TaNi$_6$Zn (space group P$\bar{6}$m2, hexagonal), Au-for-Zn substitution, 1 in 6 by HSE06 => density of states N(E) averaged over approximately E$_F$ ± 0.4 eV 0.337 states/eV per atom
Ca$_5$Au$_2$Sn (space group Fmmm, orthorhombic), neutral Sn antisite on the Ca site (site 1 of 3), 32-atom cell by HSE06 => density of states N(E) averaged over approximately E$_F$ ± 0.4 eV 0.482 states/eV per atom
Y$_4$Ni$_3$Bi$_8$ (space group P$\bar{4}$m2, tetragonal), neutral Bi antisite on the Ni site (site 3 of 3), 30-atom cell by PBEsol (remark: doubtful) => density of states N(E) averaged over approximately E$_F$ ± 0.4 eV 0.500 states/eV per atom
HfTi4MoN6 (space group C2/m), neutral N vacancy (next to 2 Hf and 4 Ti), 36-atom cell by r²SCAN => density of states N(E) averaged over approximately E$_F$ ± 0.4 eV 0.405 states/eV per atom
Ba2Ir3O8 (space group C2/m) by LDA => density of states N(E) averaged over approximately E$_F$ ± 0.4 eV 0.466 states/eV per atom
Hf$_2$MnFeIr$_2$Al$_2$ (space group P$\bar{4}$m2, tetragonal), vanadium-for-Mn substitution, 1 in 4 by r²SCAN => density of states N(E) averaged over approximately E$_F$ ± 0.4 eV 0.453 states/eV per atom, electron spin polarization in an energy window around E$_F$ 19.66 %, net spin magnetic moment per cell 17.73 Bohr magnetons, largest on-site spin moment 3.917 Bohr magnetons
ZrCuAgSi$_2$ (space group F222, orthorhombic) by SCAN => density of states N(E) averaged over approximately E$_F$ ± 0.4 eV 0.265 states/eV per atom
alpha-SnO (space group P4/nmm), B substituting for Sn, 1 in 16 by PBEsol => density of states N(E) averaged over approximately E$_F$ ± 0.4 eV 0.104 states/eV per atom
Cu$_5$Ge (space group R32, rhombohedral), Zn-for-Ge substitution, 1 in 4 by PBEsol+D3(BJ) => density of states N(E) averaged over approximately E$_F$ ± 0.4 eV 0.270 states/eV per atom
Rh$_2$Cd$_5$ (space group Pbam, orthorhombic), neutral Ar in an interstitial position, 28-atom cell by r²SCAN => density of states N(E) averaged over approximately E$_F$ ± 0.4 eV 0.347 states/eV per atom
Mn$_2$FeB$_2$ (space group P4/mbm, tetragonal) by TM => density of states N(E) averaged over approximately E$_F$ ± 0.4 eV 0.672 states/eV per atom, electron spin polarization in an energy window around E$_F$ 24.78 %, largest on-site spin moment 1.839 Bohr magnetons
ordered ZrIn$_{0.5}$Al$_{0.375}$Ga$_{0.125}$ (space group I4/mmm, tetragonal) by r2SCAN-L => density of states N(E) averaged over approximately E$_F$ ± 0.4 eV 0.622 states/eV per atom
L12 PtCu$_3$, Li-for-Cu substitution, 1 in 24 by LDA => density of states N(E) averaged over approximately E$_F$ ± 0.4 eV 0.474 states/eV per atom
SrAu$_2$ZnSn (space group I$\bar{4}$m2, tetragonal) by vdW-DF2 => density of states N(E) averaged over approximately E$_F$ ± 0.4 eV 0.458 states/eV per atom
Zr$_6$NiCl$_{15}$ (space group Im$\bar{3}$m, cubic), Te-for-Cl substitution (site 1 of 2), 1 in 30 by r²SCAN => density of states N(E) averaged over approximately E$_F$ ± 0.4 eV 0.296 states/eV per atom
NiAs-type PtSn (space group P63/mmc), Zn substituting for Sn, 1 in 24 by r²SCAN => density of states N(E) averaged over approximately E$_F$ ± 0.4 eV 0.328 states/eV per atom
Mn$_2$FeAl$_3$ (space group P4/mmm, tetragonal) by r²SCAN => density of states N(E) averaged over approximately E$_F$ ± 0.4 eV 0.663 states/eV per atom, electron spin polarization in an energy window around E$_F$ -33.47 %, largest on-site spin moment 3.123 Bohr magnetons
Pt$_5$PdGe$_2$Si (space group Cm, monoclinic) by N12 => density of states N(E) averaged over approximately E$_F$ ± 0.4 eV 0.223 states/eV per atom
Rh6Zn5B (space group Immm) by r2SCAN+SOC => density of states N(E) averaged over approximately E$_F$ ± 0.4 eV 0.618 states/eV per atom
SrGaSi (space group I4$_1$md, tetragonal) by OFR2 => density of states N(E) averaged over approximately E$_F$ ± 0.4 eV 0.424 states/eV per atom
Ni$_2$CuAl$_4$ (space group Cm, monoclinic) by HSE06 => density of states N(E) averaged over approximately E$_F$ ± 0.4 eV 0.291 states/eV per atom
MgAu$_6$Ag (space group P$\bar{6}$m2, hexagonal), neutral H in an interstitial position, 24-atom cell by HSEsol => density of states N(E) averaged over approximately E$_F$ ± 0.4 eV 0.249 states/eV per atom
Ca$_3$Mg$_3$In$_2$ (space group P$\bar{6}$2m, hexagonal), neutral In monovacancy, 24-atom cell by sX-LDA => density of states N(E) averaged over approximately E$_F$ ± 0.4 eV 0.642 states/eV per atom
VCo3 (space group Pm-3m), Fe substituting for V, 1 in 8 by PBEsol => density of states N(E) averaged over approximately E$_F$ ± 0.4 eV 1.116 states/eV per atom, electron spin polarization in an energy window around E$_F$ 7.55 %, net spin magnetic moment per cell 4.152 Bohr magnetons, largest on-site spin moment 2.455 Bohr magnetons